DFT results

Q: What does DFT-r2SCAN give for Fe6Ni5Rh (Cmmm)?
A: The theoretical density is 8.78 g cm⁻³, the signed distance to the hull of all other phases (positive above) is 36 meV atom⁻¹, the cohesive energy (E$_{coh}$) is 4.81 eV atom⁻¹ and the electronic density of states at the Fermi level N(E$_F$) is 0.70 per eV per atom.

Q: What does DFT-r2SCAN give for NaBa$_3$BiO$_6$ (R$\bar{3}$c, rhombohedral)?
A: The G-modulus is 40 GPa and the Young's modulus is 104 GPa.

Q: What does DFT-r2SCAN give for Ga$_{35}$CrN$_{36}$ (Cm, monoclinic)?
A: The G-modulus is 93 GPa and the Young's modulus is 242 GPa.

Q: What does DFT-r2SCAN give for Mn$_4$Co$_5$Ga (0001) (R$\bar{3}$m, rhombohedral)?
A: The surface energy per unit area is 2.3 J/m2.

Task: estimate the DFT-r2SCAN result for Pd$_5$Se (C2/m, monoclinic).
Answer: G-modulus 37 GPa and Young's modulus 102 GPa

Task: estimate the DFT-r2SCAN result for an O$_\text{i}$ center in Zr$_5$NbC$_5$ (C2/m, monoclinic).
Answer: binding energy (BE) of one additional O atom 6.23 eV, volume change on inserting one O atom -1.5 Å^3 and net spin moment change of the simulation cell after inserting one oxygen atom 0.00 Bohr magnetons

Q: What does DFT-r2SCAN give for Cd$_{24}$Zn$_7$RuO$_{32}$ (Cm, monoclinic)?
A: The calculated bandgap energy is 0.0 eV.

Q: What does DFT-r2SCAN give for LiYSi (P$\bar{6}$2m, hexagonal)?
A: The bulk modulus B is 64 GPa.

Q: What does r2SCAN+rVV10 give for Hg$_2$SnSiP$_4$ (211) (I$\bar{4}$, tetragonal)?
A: The surface energy per unit area is 0.8 J/m2.

Task: estimate the r2SCANh result for In$_3$AsS$_2$ (Pmma, orthorhombic).
Answer: ΔH$_f$ -0.6 eV atom⁻¹

Q: What does DFT-r2SCAN give for the (211) surface of VRh4Pt4 (I4/mmm)?
A: The work function Φ is 4.8 eV.

Q: What does DFT-r2SCAN give for Y$_2$ScIn (P2$_1$/m, monoclinic)?
A: The elongation of the equilibrium morphology is 1, the flatness of the Wulff polyhedron is 1.02, the area fraction of the dominant facet family in the Wulff shape is 27 %, the Wulff-shape surface energy Σγ_hkl A$_{hkl}$/ΣA_hkl is 1.08 J/m2, the ΔE$_f$ (5 nm particle) is -0.092 eV atom⁻¹ and the particle sphericity from the Wulff construction is 0.94.